Q: What does r²SCAN give for H4LuNi (Cmcm)?
A: The color coordinate L* is 59, the CIE 1976 a* coordinate is 0.00, the CIELAB yellow-blue coordinate b* is -3 and the CIELAB chroma C* is 3.

Task: estimate the r²SCAN result for B10Ca2Ni (Pbam).
Answer: color coordinate L* 74, CIE 1976 a* coordinate -3, CIELAB yellow-blue coordinate b* 7 and CIELAB chroma C* 7

Task: estimate the r²SCAN result for In3La3Pd2Zn (P-62m).
Answer: color coordinate L* 80, CIE 1976 a* coordinate -1, CIELAB yellow-blue coordinate b* 6 and CIELAB chroma C* 6

Task: estimate the r²SCAN result for Ca2Ni4AlP3 (P-4m2).
Answer: color coordinate L* 73, CIE 1976 a* coordinate 2, CIELAB yellow-blue coordinate b* 11 and CIELAB chroma C* 11

Q: What does r²SCAN give for AlCuMn2 (P4mm)?
A: The color coordinate L* is 76, the CIE 1976 a* coordinate is 1, the CIELAB yellow-blue coordinate b* is 1 and the CIELAB chroma C* is 2.

Task: estimate the r²SCAN result for RhIrAl2 (P4/mmm).
Answer: color coordinate L* 72, CIE 1976 a* coordinate 1, CIELAB yellow-blue coordinate b* 2 and CIELAB chroma C* 2

Q: What does r²SCAN give for Ba2CdLi2 (Immm)?
A: The color coordinate L* is 80, the CIE 1976 a* coordinate is 0.00, the CIELAB yellow-blue coordinate b* is 6 and the CIELAB chroma C* is 6.

Q: What does r²SCAN give for ScFeRh2 (Fm-3m)?
A: The color coordinate L* is 78, the CIE 1976 a* coordinate is 2, the CIELAB yellow-blue coordinate b* is 1 and the CIELAB chroma C* is 2.

Q: What does r²SCAN give for BaGePd3 (Imma)?
A: The color coordinate L* is 76, the CIE 1976 a* coordinate is 0.00, the CIELAB yellow-blue coordinate b* is -3 and the CIELAB chroma C* is 3.

Q: What does r²SCAN give for Ge2HfNi (P4/nmm)?
A: The color coordinate L* is 79, the CIE 1976 a* coordinate is 1, the CIELAB yellow-blue coordinate b* is 6 and the CIELAB chroma C* is 6.

Q: What does r²SCAN give for Ta4NbIn (C2/m)?
A: The color coordinate L* is 79, the CIE 1976 a* coordinate is 1, the CIELAB yellow-blue coordinate b* is 2 and the CIELAB chroma C* is 2.

Task: estimate the r²SCAN result for Mg2PtZn6 (P-3m1).
Answer: color coordinate L* 87, CIE 1976 a* coordinate 3, CIELAB yellow-blue coordinate b* 2 and CIELAB chroma C* 4

Q: What does r2SCAN+rVV10 give for Ca6O2Sb3 (I4/mmm)?
A: The color coordinate L* is 52, the CIE 1976 a* coordinate is -5, the CIELAB yellow-blue coordinate b* is -7 and the CIELAB chroma C* is 9.

Q: What does r²SCAN give for BaGe2Li (Pnma)?
A: The color coordinate L* is 65, the CIE 1976 a* coordinate is 2, the CIELAB yellow-blue coordinate b* is -6 and the CIELAB chroma C* is 7.

Task: estimate the r²SCAN result for NiRh5Se8 (F-43m).
Answer: color coordinate L* 76, CIE 1976 a* coordinate -2, CIELAB yellow-blue coordinate b* 4 and CIELAB chroma C* 4

Task: estimate the r2SCAN+rVV10 result for AuAsTe (Ima2).
Answer: color coordinate L* 76, CIE 1976 a* coordinate 2, CIELAB yellow-blue coordinate b* -5 and CIELAB chroma C* 5

Q: What does r2SCAN+rVV10 give for BaBi2Hf (R-3m)?
A: The color coordinate L* is 68, the CIE 1976 a* coordinate is 4, the CIELAB yellow-blue coordinate b* is -3 and the CIELAB chroma C* is 5.

Task: estimate the r²SCAN result for LaRh5 (Imma).
Answer: color coordinate L* 86, CIE 1976 a* coordinate -2, CIELAB yellow-blue coordinate b* 4 and CIELAB chroma C* 5

Q: What does r²SCAN give for GaIr3Sc4 (P4/mmm)?
A: The color coordinate L* is 73, the CIE 1976 a* coordinate is 8, the CIELAB yellow-blue coordinate b* is 15 and the CIELAB chroma C* is 17.

Task: estimate the r2SCAN+rVV10 result for Cu2MgTe3 (P21/m).
Answer: color coordinate L* 71, CIE 1976 a* coordinate -1, CIELAB yellow-blue coordinate b* 17 and CIELAB chroma C* 17

Q: What does r²SCAN give for Cu3SiTi2 (P63/mmc)?
A: The color coordinate L* is 78, the CIE 1976 a* coordinate is 2, the CIELAB yellow-blue coordinate b* is -1 and the CIELAB chroma C* is 2.

Task: estimate the r²SCAN result for In3La3Ni2 (C2/m).
Answer: color coordinate L* 79, CIE 1976 a* coordinate 0.00, CIELAB yellow-blue coordinate b* 1 and CIELAB chroma C* 1

Task: estimate the r²SCAN result for Hf2InZn (I4/mmm).
Answer: color coordinate L* 74, CIE 1976 a* coordinate 2, CIELAB yellow-blue coordinate b* 3 and CIELAB chroma C* 4

Q: What does r²SCAN give for Y3MgAu2 (P4/mmm)?
A: The color coordinate L* is 76, the CIE 1976 a* coordinate is 0.00, the CIELAB yellow-blue coordinate b* is 8 and the CIELAB chroma C* is 8.

Task: estimate the r²SCAN result for Ba3Pd2Pt7 (R-3m).
Answer: color coordinate L* 80, CIE 1976 a* coordinate 0.00, CIELAB yellow-blue coordinate b* 4 and CIELAB chroma C* 4

Task: estimate the r2SCAN+rVV10 result for BaScSe2 (R-3m).
Answer: color coordinate L* 35, CIE 1976 a* coordinate 0.00, CIELAB yellow-blue coordinate b* -19 and CIELAB chroma C* 19

Q: What does r²SCAN give for AgInLa2Ru (P21/m)?
A: The color coordinate L* is 79, the CIE 1976 a* coordinate is 1, the CIELAB yellow-blue coordinate b* is 1 and the CIELAB chroma C* is 2.

Q: What does r²SCAN give for InPt2SiSr (P4/nmm)?
A: The color coordinate L* is 81, the CIE 1976 a* coordinate is 0.00, the CIELAB yellow-blue coordinate b* is 4 and the CIELAB chroma C* is 4.

Q: What does r²SCAN give for AgPt2Y3 (Cmmm)?
A: The color coordinate L* is 74, the CIE 1976 a* coordinate is -4, the CIELAB yellow-blue coordinate b* is 22 and the CIELAB chroma C* is 23.

Task: estimate the r²SCAN result for CuGa2Hf2 (C2/m).
Answer: color coordinate L* 74, CIE 1976 a* coordinate 1, CIELAB yellow-blue coordinate b* 7 and CIELAB chroma C* 7

Q: What does r2SCAN+rVV10 give for RhTeY2 (R3m)?
A: The color coordinate L* is 68, the CIE 1976 a* coordinate is 1, the CIELAB yellow-blue coordinate b* is -5 and the CIELAB chroma C* is 5.

Q: What does r²SCAN give for Al5CuRh6 (Cmmm)?
A: The color coordinate L* is 77, the CIE 1976 a* coordinate is 1, the CIELAB yellow-blue coordinate b* is 0.00 and the CIELAB chroma C* is 1.